Calculated properties

## cassiterite (SnO<sub>2</sub>), palladium substitutional on tin (Pd<sub>Sn</sub>), charge -1, spin 1/2, about C2h symmetry, nucleus: Sn with 6 O at 2.05 to 2.08 Å, 3.69 Å from the atom with the most spin, mean of 4 alike
HSE06 results
remark: the isotropic part lacks core polarization
¹¹⁹Sn isotropic hyperfine parameter: -32.5 MHz
axial component b of the tin-119 hyperfine tensor (A∥ = A<sub>iso</sub> + 2b): -1.31 MHz